Crystal & Space group & Theory & Cell volume per atom [Å^3/atom] \\
\hline
intermetallic AuAgSn₃ & C2 & WC & 24.0 \\